transition-state theory on rev-vdW-DF2//r²SCAN+rVV10 gives the reaction [C4H12NSi]H* + Hf(NMe2)4 → [C4H12NSi]Hf(NMe2)3* + HNMe2 (Hf(NMe2)4 = tetrakis(dimethylamido)hafnium) at a full inhibitor layer of bis(dimethylamino)dimethylsilane (bound by SiMe2(NMe2)2 + 2 H* → SiC4H13N* + C2H7N; 2.0 per nm²) on amorphous WO3 with 4.1 OH per nm² (a model of tungsten's native oxide) (1.46 nm² cell, gas at 10 Pa) (remark: not checked against measurements; one patch of a glass that a learned potential made; other bonds change too; the reference layer relaxed to a lower form; with estimated vibrations) a k_B T² d ln k_des/dT for the gaseous product at 250 °C of 0.62 eV and a log10(k_des/s⁻¹) of the gaseous product at 250 °C of 11.2. HSE06 on r²SCAN+rVV10 geometries gives a free-standing ZrO2 slab (parent phase: polar orthorhombic Pca21, orientation: (001), cation layers: 6) (polar c axis, +3% in-plane biaxial strain, 1 OH⁻ on the P+ face and 1 H⁺ on the P− face per 28 Å²) (remark: not checked against measurements; sensitive to the arrangement of H; the k-mesh can miss a band edge) an electron affinity from the bulk CBM at the positive polar surface of 2.00 eV and an electron affinity from the bulk CBM at the negative polar surface of 1.46 eV. PBEsol + transition-state theory with r²SCAN vibrations gives NiSi in Pnma (0.2 at.% Si-rich) (remark: the same calculation in r2SCAN missed its lab check on diffusion in compounds; a lower path may exist) an activation energy for net-transport (non-tracer) diffusion of whole formula units along the c axis at 300 °C of 2.70 eV, a base-10 logarithm of the formula-unit diffusion coefficient for net, non-tracer transport parallel to c, in cm²/s, at 100 °C of -37.7, a base-10 logarithm of the formula-unit diffusion coefficient for net, non-tracer transport parallel to c, in cm²/s, at 300 °C of -25.1 and a base-10 logarithm of the formula-unit diffusion coefficient for net, non-tracer transport parallel to c, in cm²/s, at 400 °C of -21.5. DFT (r2SCAN) gives a Ga atom (bonded to 4 O; 3.46 Å from the defect) at an O vacancy holding two H (charge 0; as two H on metals; the missing O was bonded to 3 Ga; nearest metals Ga at 1.8 Å, Ga at 1.8 Å, Ga at 2.5 Å, Ga at 3.1 Å and Ga at 3.5 Å) in amorphous Ga2O3 (remark: such values missed their lab check; a learned potential made the glass) a C_Q (e²qQ/h) of ⁷¹Ga of 14.3 MHz and an asymmetry parameter η of the electric field gradient tensor of 0.54. DFT (r2SCAN) predicts that layered hexagonal (held flat) AlN with In on 8.33% of the cation sites, with the dopants filling whole columns along c (stress-free, Al44In4N48 cell) (remark: not checked against measurements) has a lattice parameter a of 3.324 angstrom and a c-axis length of 4.250 angstrom. PBEsol on HSE06 geometries gives C on the O site in α-Al2O3 in R-3c (charge -1, spin 1/2, about C2 symmetry, nucleus: O with 4 Al at 1.80 to 2.09 Å, 2.64 Å from the atom with the most spin, mean of 2 alike) a ¹⁷O Fermi contact term of -1.47 MHz, an A_dip(¹⁷O) (A∥ = A_iso + 2A_dip) of -1.37 MHz and an atomic spin population (Voronoi partitioning) of 0.007 electrons. ωB97M(2)//PBE0-D3(BJ) predicts that the gas-phase reaction Rh(allyl)3 + H2 → Rh(allyl)2H + propene (remark: not checked against measurements; oxidative addition wasn't searched) has a ΔH^‡ at 298 K for one step, referenced to isolated reactants of 112.6 kJ/mol. DFT (r2SCAN) gives the complex formed by F on the N site and interstitial F in wurtzite GaN in P6_3mc (q = +1) (remark: such values missed their lab check) an initial-state ΔBE(N 1s) vs. defect-free crystal (single atom at r = 3.0 Å from defect center) of 0.54 eV, an initial-state ΔE_B(N 1s) w.r.t. perfect crystal (avg. of 2 atoms at r = 3.1 Å from defect center, lower-valued of 2 site types at this r) of 0.33 eV, an initial-state N 1s core-level binding energy shift relative to the pristine crystal for an atom 3.1 Å from the defect center (higher value of 2 inequivalent site types at that distance) of 0.68 eV, an initial-state ΔBE(N 1s) vs. defect-free crystal (single atom at r = 3.2 Å from defect center) of 0.64 eV, an initial-state N 1s BE shift vs. pristine bulk (3-atom average, 3.3 Å from defect center, 3rd highest value of 3 site types there) of 0.27 eV and an initial-state N 1s core-level shift (ΔBE) from pristine bulk for one atom in the shell 3.3 Å from the defect center, ranked 2nd of the shell's 3 site classes by decreasing value of 0.58 eV. DFT (r2SCAN) gives the complex formed by substitutional As and interstitial H in diamond-cubic Ge in Fd-3m (most stable configuration of each charge state) a relaxation volume in charge state 0 of 6.8 Å3, a formation energy sensitivity to equibiaxial tensile strain in the (001) plane for the defect with charge 0, ∂E_form/∂ε of -40 meV/%, a dE_f/dε for uniaxial stress ∥ [110] (ε > 0 in tension, q = 0, min. over orientations) of -33 meV/% and a strain sensitivity of the defect formation energy under [110] uniaxial tensile stress, signed maximum over orientations (q = 0) of -6 meV/%. DFT (LDA) predicts that the 8-formula-unit BaTiO3 perovskite supercell with 4 Hf substituted for Ti (one quasi-random cell, stress-free, space group Cc, pseudocubic axes a ≤ b ≤ c, single domain at 0 K and fixed strain) (remark: the same calculation in r2SCAN+rVV10 missed its lab check; the cell is polar, so this may be a frozen ferroelectric's response) has a lowest principal static dielectric constant of 53.3, a median eigenvalue of the static permittivity tensor ε_s of 59.5 and a largest eigenvalue of the static dielectric tensor of 61.2. DFT (PBEsol) predicts that a (111) superlattice of rock-salt MgO and BeO (3 and 1 cation planes in turn, stress-free, space group C2/m, pseudocubic axes a ≤ b ≤ c, single domain at 0 K and fixed strain) (remark: not checked against measurements; the rock-salt cell is probably only metastable; r2SCAN+rVV10 misses the rise in permittivity seen in real (Be,Mg)O films) has an isotropic average of the static dielectric tensor of 11.5, an out-of-plane static dielectric constant of 11.4, a static dielectric constant ε_0 in the a direction of 8.89, a total (electronic + ionic) dielectric constant along b of 12.9 and a zero-frequency relative permittivity for E ∥ c of 12.9. r²SCAN+rVV10 gives one H2 molecule in amorphous sp²-bonded BN (at one cell's lowest site, centred 2.85 Å from the nearest atom of the undisturbed glass, closest contact H to B 2.69 Å) (remark: not checked against measurements; the glass is a bond-switching model; for the intact gas, which may also react with the glass) an incorporation energy relative to the isolated gas species (negative if bound) of -0.16 eV and a zero-point energy correction to the solution energy of 0.08 eV. CCSD(T)//PBE0-D3(BJ) predicts that the gas-phase reaction [Mg(SiH3)2]2 → 2 Mg(SiH3)2 (remark: not checked against measurements) has a dissociation enthalpy ΔH at 298 K of 92.3 kJ/mol. LAK on r²SCAN geometries gives a Zn atom (bonded to 3 O; 3.43 Å from the defect) at interstitial H (charge -1; as H on metal; nearest metals Zn at 1.7 Å, Zn at 1.8 Å, Zn at 2.6 Å, Zn at 3.3 Å and Zn at 3.3 Å) in a-GaZnO (Ga:Zn = 1:5) (remark: such values missed their lab check; a learned potential made the glass; usually not the lowest form at this charge) a ⁶⁷Zn quadrupolar coupling constant C_Q of 59.7 MHz. HISS predicts that N vacancy close to the GaN(0001)/Al2O3 interface (GaN (0001) Ga-face against Al2O3, interface 1, 1.5 Å into GaN, site bonded to 4 Ga) (remark: one site in one model; the defect moves or rebonds away from this site; includes a wider rearrangement of the stack; not converged with the cell's size; the same calculation in HSE06 missed its lab check) has a thermodynamic charge transition level ε(+3/+1) referenced to the GaN valence band maximum of 1.91 eV. r²SCAN+rVV10 gives the P21/c monoclinic phase of Hf0.5Zr0.5O2 with Y dopants at 12.5% of cation sites and charge-neutralizing O vacancies at 3.12% of sites (0 GPa, Hf14Zr14Y4O62 quasirandom supercell, single configuration) (remark: not checked against measurements) an isotropic aggregate bulk modulus, (K_V + K_R)/2 of 186 GPa and a shear modulus G (VRH) of 89 GPa.